Simulation summary

compound & space group & functional & formation energy [eV/atom] \\
\hline
CuSi2BAs4 & I-4 & r2SCAN & -0.04 \\